Computed values

Compound  Space group  Method  Remark  E_form [eV atom⁻¹]
ZrNi4P2  P42/mnm  LDA  doubtful: it includes the strain energy of another functional's geometry  -0.90